First-principles data

With DFT-HSE06, we obtain for Si substituting for Ge (site 3 of 3) in Sr2Pt3ZnGe4 (C222) (1 in 12) (remark: doubtful: it includes the strain energy of another functional's geometry) a substitution energy of -0.15 eV.